Computed values

According to DFT-r2SCAN, Mg5In4Bi (space group P4/mmm) has a states at the Fermi level per eV per atom of its element (In 5s) of 0.12, a states at the Fermi level per eV per atom of its element (In 5p) of 0.45, a states at the Fermi level per eV per atom of its element (Bi 6s) of 0.021 and a states at the Fermi level per eV per atom of its element (Bi 6p) of 0.71.